Calculated properties

Zr3CAs [Cmcm]; r2SCAN+rVV10; near-Fermi-level density of states (DOS, window half-width ≈ 0.2 eV) 0.384 states/eV per atom
tetragonal Ni2RhFe [I4/mmm]; PBEsol+SOC; near-Fermi-level density of states (DOS, window half-width ≈ 0.2 eV) 0.949 states/eV per atom; largest single-site spin moment (m_max) 2.842 μB; maximum absolute local orbital moment 0.064 μB